First-principles data

Crystal	System	Method	Remark	Minimum O–Zr bond length [Å]	Longest O–Zr bond length [Å]
clean (001)-oriented monoclinic ZrO2 surface	surface O atom (bonded to 2 Zr; 0.2 Å below the surface's top heavy atom; one of 8 alike)	r²SCAN+rVV10	the surface is metastable, as it has a lower form	1.99	2.10